DFT results

compound  case  method  result
wurtzite-structure Al₀.₆₇Sc₀.₃₃N with 18.8% cation-site occupancy by titanium and 6.25% charge-compensating metal-site vacancies  unstressed, disorder represented by a single Al₂₀Sc₁₆Ti₉N₄₈ quasirandom cell  r²SCAN+rVV10  average Born effective charge of Al perpendicular to the c axis 2.78 e; average Born effective charge of Al, ∥ c 3.12 e; average Born effective charge of Sc perpendicular to the c axis 3.13 e; average Born effective charge of Sc, ∥ c 3.78 e; average Born effective charge of Ti perpendicular to the c axis 4.01 e; average Born effective charge of Ti, ∥ c 4.62 e
wz-AlN:Be,Sn with 12.5% Be and 12.5% Sn as percentages of all cation sites  unstressed, disorder represented by a single Al₃₆Be₆Sn₆N₄₈ quasirandom cell  r²SCAN+rVV10  average Born effective charge of Al perpendicular to the c axis 2.55 e; average Born effective charge of Al, ∥ c 2.71 e; average Born effective charge of Sn perpendicular to the c axis 3.19 e; average Born effective charge of Sn, ∥ c 3.55 e; average Born effective charge of Be perpendicular to the c axis 1.81 e; average Born effective charge of Be, ∥ c 1.87 e